Computed values

## CaGeTe2 (space group Imma)
PET-OMAD-S (machine-learned potential) results
transverse speed of sound in a polycrystal: 2.261 km/s
elastic Debye temperature: 243.9 K

## ZrSn2S6 (space group P-3m1)
r²SCAN+D3(BJ) results
hole mass (harmonic mean over directions): 1.003 m_e
shear modulus (Hill average): 24.08 GPa
Young's modulus (Hill average): 59.32 GPa
elastic constant C11: 138.6 GPa
elastic constant C12: 33.59 GPa

## GdNbO4 (space group C2/c), +1% uniaxial strain along [010]
PBE0 results
net moment: 1.17 μB/atom

## HgCr2O4 (space group I41/amd)
PBEsol results
calculated band gap: 0.26 eV

## 4H-NbSe2
SCAN+rVV10 results
density of states within about 0.4 eV of the Fermi level: 0.707 states/eV per atom

## PtCo3 (space group Pm-3m), on the lattice of PtCu3
WC results
density of states within about 0.2 eV of the Fermi level: 1.232 states/eV per atom
mean Fermi velocity: 3.194 10⁵ m/s
spin polarisation near the Fermi level: -70.07 %
largest spin moment on one atom: 1.822 μB

## MgY2Ni9 (space group R3m), (10-10) in-plane biaxial strain of +1.5%
PBEsol results
lattice constant c: 24.03 Å
density: 7.449 g/cm³
mean distance to the nearest neighbour: 2.500 Å
shortest distance from Ni to its first shell of neighbours: 2.394 Å
longest distance from Ni to its first shell of neighbours: 2.487 Å
strain normal to the (10-10) plane: -1.308 %

## HfNbCSn (space group P-3m1)
r2SCAN results
energy of formation: -0.70 eV/atom

## Co5Ni2Ge4 (space group P3m1)
r2SCAN results
net moment: 0.56 μB/atom

## ZnNbVO6 (space group Cm), +1% uniaxial strain along [100]
HSE06 results
calculated smallest direct gap: 4.069 eV
energy relative to the unstrained cell: 0.628 meV/atom
uniaxial stress, positive in tension: 1.334 GPa

## C8H6O4 (space group P-1), at 4 gigapascals
HSE06+D3(BJ) results
calculated band gap: 3.48 eV

## bcc Tl
r2SCAN results
bulk modulus: 32 GPa
measured: Tl (P63/mmc): bulk modulus 36.4 GPa (isothermal)